Calculated properties

When H in an interstitial position next to O replacing P (H(i)–O(P)) in indium(III) phosphide (charge +1, spin 1/2, about C3v symmetry, nucleus: P with 4 In at 2.55 to 2.59 Å, 4.11 Å from the atom with the most spin, mean of 6 alike) is calculated with PBEsol on HSE06 geometries (remark: this charge is never the stable one), the spin density integrated over the atom's Voronoi cell is 0.011 electrons. When Pt replacing Si (Pt(Si)) in 4H-carborundum (4H polytype, charge +1, spin 1/2, on the hexagonal site of Si, about Cs symmetry, nucleus: C with 3 Si at 1.86 to 1.87 Å and 1 Pt at 2.07 Å, 2.07 Å from the atom with the most spin) is calculated with r²SCAN on HSE06 geometries, the spin density integrated over the atom's Voronoi cell is 0.245 electrons. When H in an interstitial position next to Al replacing Hf (H(i)–Al(Hf)) in hafnium zirconate (space group Pc) (polar orthorhombic phase, Hf and Zr in alternate (001) planes, charge -1, spin 1/2, about C1 symmetry, nucleus: Zr with 7 O at 2.06 to 2.48 Å, with the most spin) is calculated with DD-PBE0 on HSE06 geometries (remark: this charge is never the stable one), the spin density integrated over the atom's Voronoi cell is 0.488 electrons. When O replacing N next to Hf replacing Si (O(N)–Hf(Si)) in beta-trisilicon tetranitride (charge 0, spin 1/2, on the N site with 3 Si at a mean 1.73 Å, about Cs symmetry, nucleus: Si with 4 N at 1.73 to 1.74 Å, 4.64 Å from the atom with the most spin) is calculated with PBEsol on HSE06 geometries (remark: this charge is never the stable one), the spin density integrated over the atom's Voronoi cell is 0.014 electrons. When a missing O atom next to Nb replacing Hf (v(O)–Nb(Hf)) in m-hafnium dioxide (charge -1, spin 1, on the O site with 4 Hf at a mean 2.20 Å, about C1 symmetry, nucleus: Hf with 6 O at 2.07 to 2.20 Å, 3.27 Å from the atom with the most spin) is calculated with r²SCAN on HSE06 geometries, the spin density integrated over the atom's Voronoi cell is 0.047 electrons. When Bi on a lattice site next to Au on a lattice site (Bi(Si)–Au(Si)) in elemental silicon (charge +1, spin 3/2, about C3v symmetry, nucleus: Si with 3 Si at 2.34 Å and 1 Bi at 2.62 Å, 4.41 Å from the atom with the most spin, mean of 3 alike) is calculated with HSE06 (remark: the ground state is unsure), the spin density integrated over the atom's Voronoi cell is 0.060 electrons, the spin-up minus spin-down s occupation in the atom's PAW sphere is 0.001 electrons, the l = 1 component of the spin population in the atom's PAW sphere is 0.022 electrons and the atomic d spin population ρd (PAW sphere) is 0.002 electrons. We ran HSE06 on Si replacing Ga next to N replacing P (Si(Ga)–N(P)) in gallium(III) phosphide (charge 0, spin 1/2, about Cs symmetry, nucleus: P with 4 Ga at 2.36 to 2.38 Å, 6.13 Å from the atom with the most spin, mean of 2 alike) (remark: probably depends on the cell's size) and found that its spin density integrated over the atom's Voronoi cell is 0.013 electrons, its spin-up minus spin-down s occupation in the atom's PAW sphere is 0.004 electrons, its l = 1 component of the spin population in the atom's PAW sphere is 0.004 electrons and its atomic d spin population ρd (PAW sphere) is 0.001 electrons. When a missing Al atom next to C replacing Al (v(Al)–C(Al)) in corundum (aluminium oxide) (charge +1, spin 3/2, about C1 symmetry, nucleus: C with 3 O at 1.28 to 1.29 Å, part of the defect, 6.88 Å from the atom with the most spin) is calculated with r²SCAN on HSE06 geometries (remark: a state with opposed spins is lower; the ground state is unsure), the spin density integrated over the atom's Voronoi cell is -0.001 electrons. When Nb on Zr's site next to Sc on Zr's site in monoclinic ZrO2 (space group P21/c) (charge +1, spin 1/2, about C1 symmetry, nucleus: Zr with 7 O at 2.04 to 2.27 Å, 2.18 Å from the atom with the most spin) is calculated with HSE06 (remark: a lower, rearranged state exists), the spin density integrated over the atom's Voronoi cell is -0.012 electrons, the spin-up minus spin-down s occupation in the atom's PAW sphere is -0.003 electrons, the l = 1 component of the spin population in the atom's PAW sphere is -0.001 electrons and the atomic d spin population ρd (PAW sphere) is -0.010 electrons. When the O self-interstitial next to Zr replacing La (O(i)–Zr(La)) in hexagonal lanthanum(III) oxide (space group P-3m1) (charge 0, spin 1/2, about Cs symmetry, nucleus: La with 7 O at 2.33 to 2.91 Å, 5.29 Å from the atom with the most spin) is calculated with HSE06 (remark: this charge is never the stable one), the spin density integrated over the atom's Voronoi cell is 0.000 electrons.